Simulation summary

* Al3P2As [Imm2, orthorhombic], +1% (100) biaxial strain: optB88-vdW energy relative to the unstrained cell 2.198 meV/atom, mean in-plane stress, positive in tension 1.629 GPa
* 2H-BaNiO3, -1% axial strain in the [0001] direction: SevenNet-0 (machine-learned potential) energy relative to the unstrained cell 0.755 meV/atom, uniaxial stress, positive in tension -1.768 GPa
* GeSi7 [P-4m2, tetragonal], +1.5% (001) biaxial strain: GFN1-xTB (tight binding) energy relative to the unstrained cell 3.862 meV/atom, mean in-plane stress, positive in tension 1.814 GPa
* Ba2IrZnN [P4/mmm], +2% uniaxial strain along [110]: MACE-MPA-0 (machine-learned potential) energy relative to the unstrained cell 0.597 meV/atom, uniaxial stress, positive in tension 0.364 GPa
* K2MgH3F [Immm], +2% biaxial strain in the (001) plane: r²SCAN energy relative to the unstrained cell 2.668 meV/atom, mean in-plane stress, positive in tension 1.322 GPa
* K2Li2PtO4 [C2/m], +0.5% uniaxial strain along [001]: r²SCAN energy relative to the unstrained cell 0.094 meV/atom, uniaxial stress, positive in tension 0.490 GPa
* double perovskite MgLa2GeO6, [11-20] axis strained by +3%, remaining dimensions unchanged: PBEsol energy relative to the unstrained cell 8.712 meV/atom, uniaxial stress, positive in tension 7.775 GPa
* Be3ZnSe4 [P-43m, cubic], +1.5% (110) biaxial strain: r²SCAN energy relative to the unstrained cell 4.124 meV/atom, mean in-plane stress, positive in tension 2.399 GPa
* Al4P2AsSb [Amm2, orthorhombic], -1.5% (001) biaxial strain: PBEsol energy relative to the unstrained cell 3.643 meV/atom, mean in-plane stress, positive in tension -1.707 GPa
* CoPdNi2 [R3m], -1.2% biaxial strain in the (0001) plane: PET-OMat-S (machine-learned potential) energy relative to the unstrained cell 4.264 meV/atom, mean in-plane stress, positive in tension -4.818 GPa
* PbAt2 [P63mc, hexagonal], +2.4% axial strain in the [11-20] direction: r²SCAN+rVV10 energy relative to the unstrained cell 1.484 meV/atom, uniaxial stress, positive in tension 0.442 GPa
* AgInTe2 [I-42m], +0.5% biaxial strain in the (110) plane: PBEsol energy relative to the unstrained cell 0.239 meV/atom, mean in-plane stress, positive in tension 0.230 GPa
* hcp Al [P63/mmc], +3.6% shear strain between [1-100] and [0001]: LDA (remark: doubtful) energy relative to the unstrained cell 1.815 meV/atom
* CuAlCOCl4 [P-1], +1% uniaxial strain along [100]: r²SCAN+D4 energy relative to the unstrained cell 0.144 meV/atom, uniaxial stress, positive in tension 0.145 GPa
* wurtzite GaAs [P63mc], +3% biaxial strain in the (11-20) plane, other dimensions held: Tersoff (force field) energy relative to the unstrained cell 20.62 meV/atom, mean in-plane stress, positive in tension 4.569 GPa
* CsAcSeTe [R3m], -2.4% uniaxial strain along [0001]: r²SCAN+D3(BJ)-ATM energy relative to the unstrained cell 2.658 meV/atom, uniaxial stress, positive in tension -0.830 GPa